Simulation summary

compound  system  functional  density of states within about 0.4 eV of the Fermi energy [states/eV per atom]
β′-Mg₉Si₅  gold-on-magnesium substitution (4-fold site), 1 of 18 replaced  AM05  0.224